Calculated properties

Within DFT-r2SCAN, rhombohedral Ga3Al2P2Sb3 (R3m) is found to have a formation energy from the elements of -0.35 eV per atom.